Calculated properties

amorphous oxide of In and Zn in the atomic ratio 1:2, O atom (bonded to 4 Zn; 3.17 Å from the defect) at interstitial H (charge +1; as a hydroxyl; nearest metals Zn at 2.5 Å, Zn at 2.6 Å, Zn at 2.6 Å, Zn at 2.7 Å and Zn at 2.9 Å)
functional: DFT-r2SCAN
remark: not checked against measurements; a learned potential made the glass; without the cell's charged background, about 0.2 eV higher per unit of positive charge; with the core hole its sign may differ
initial-state O 1s binding-energy shift (relative to its element's mean in the defect-free film): 0.26 eV
initial-state O 1s binding-energy shift (relative to the same atom without the defect): -0.02 eV

a-InGaZnO (In:Ga:Zn = 10:1:1), O atom (bonded to 3 In and 1 Zn; 3.91 Å from the defect) at interstitial H (charge -1; as H on metal; nearest metals In at 1.9 Å, In at 2.1 Å, Ga at 2.3 Å, Ga at 2.6 Å and In at 2.8 Å)
functional: DFT-r2SCAN
remark: not checked against measurements; a learned potential made the glass; usually not the lowest form at this charge; without the cell's charged background, about 0.2 eV higher per unit of positive charge; with the core hole its sign may differ
initial-state O 1s binding-energy shift (relative to its element's mean in the defect-free film): -0.25 eV
initial-state O 1s binding-energy shift (relative to the same atom without the defect): 0.04 eV

a-InGaZnO (In:Ga:Zn = 3:1:2), O atom (bonded to 2 In and 2 Ga; 3.27 Å from the defect) at an O vacancy (charge +2; the missing O was bonded to 1 In, 2 Ga and 1 Zn; nearest metals Zn at 2.2 Å, Ga at 2.3 Å, Ga at 2.4 Å, In at 2.5 Å and Zn at 3.4 Å)
functional: DFT-r2SCAN
remark: not checked against measurements; a learned potential made the glass; without the cell's charged background, about 0.2 eV higher per unit of positive charge; with the core hole its sign may differ
initial-state O 1s binding-energy shift (relative to its element's mean in the defect-free film): 0.11 eV
initial-state O 1s binding-energy shift (relative to the same atom without the defect): 0.01 eV

amorphous In-Ga-Zn oxide (In:Ga:Zn = 3:1:1), O atom (bonded to 4 In; 2.72 Å from the defect) at interstitial H (charge -1; as H on metal; nearest metals Ga at 1.8 Å, In at 1.9 Å, Zn at 3.0 Å, In at 3.4 Å and In at 3.4 Å)
functional: DFT-r2SCAN
remark: not checked against measurements; a learned potential made the glass; usually not the lowest form at this charge; without the cell's charged background, about 0.2 eV higher per unit of positive charge; with the core hole its sign may differ
initial-state O 1s binding-energy shift (relative to its element's mean in the defect-free film): 0.74 eV
initial-state O 1s binding-energy shift (relative to the same atom without the defect): -0.14 eV

amorphous In-Ga oxide (In:Ga = 1:1), O atom (bonded to 2 In and 2 Ga; 3.53 Å from the defect) at two interstitial H from a split H2 (charge 0; as one H on metal and a hydroxyl; the metals nearest to either H are In at 1.8 Å, Ga at 2.3 Å, In at 2.7 Å, In at 2.7 Å and In at 2.8 Å)
functional: DFT-r2SCAN
remark: not checked against measurements; a learned potential made the glass; with the core hole its sign may differ
initial-state O 1s binding-energy shift (relative to its element's mean in the defect-free film): 0.36 eV
initial-state O 1s binding-energy shift (relative to the same atom without the defect): 0.17 eV

amorphous oxide of In and Ga in the atomic ratio 1:5, O atom (bonded to 3 In and 1 Ga; to 2 In and 1 Ga without the defect; 3.16 Å from the defect) at an O vacancy holding one H (charge -1; as H on metal; the missing O was bonded to 1 In and 2 Ga; nearest metals Ga at 1.7 Å, In at 1.9 Å, Ga at 2.1 Å, Ga at 3.1 Å and Ga at 3.6 Å)
functional: DFT-r2SCAN
remark: not checked against measurements; a learned potential made the glass; metals trap two of the electrons, and in HSE06 such forms are almost never as stable as charge +1; without the cell's charged background, about 0.2 eV higher per unit of positive charge; with the core hole its sign may differ
initial-state O 1s binding-energy shift (relative to its element's mean in the defect-free film): -0.32 eV
initial-state O 1s binding-energy shift (relative to the same atom without the defect): -0.06 eV

a-InGaZnO (In:Ga:Zn = 2:1:3), O atom (bonded to 1 In, 1 Ga and 1 Zn; 2.93 Å from the defect) at interstitial H (charge -1; as a hydroxyl; nearest metals Zn at 2.5 Å, Zn at 2.6 Å, In at 2.8 Å, Ga at 3.0 Å and In at 3.2 Å)
functional: DFT-r2SCAN
remark: not checked against measurements; a learned potential made the glass; it may ionize in a larger cell; metals trap two of the electrons, and in HSE06 such forms are almost never as stable as charge +1; includes a lasting rearrangement of the glass; without the cell's charged background, about 0.2 eV higher per unit of positive charge; with the core hole its sign may differ
initial-state O 1s binding-energy shift (relative to its element's mean in the defect-free film): 0.14 eV
initial-state O 1s binding-energy shift (relative to the same atom without the defect): 0.28 eV

a-InGaZnO (In:Ga:Zn = 3:2:1), O atom (bonded to 1 In, 1 Ga and 2 Zn; to 1 Ga and 2 Zn without the defect; 3.30 Å from the defect) at an O vacancy holding one H (charge +1; as H on metal; the missing O was bonded to 1 In, 1 Ga and 1 Zn; nearest metals Ga at 1.7 Å, In at 2.0 Å, Zn at 3.2 Å, Ga at 3.2 Å and In at 3.7 Å)
functional: DFT-r2SCAN
remark: not checked against measurements; a learned potential made the glass; includes a lasting rearrangement of the glass; without the cell's charged background, about 0.2 eV higher per unit of positive charge; with the core hole its sign may differ
initial-state O 1s binding-energy shift (relative to its element's mean in the defect-free film): 0.25 eV
initial-state O 1s binding-energy shift (relative to the same atom without the defect): 0.54 eV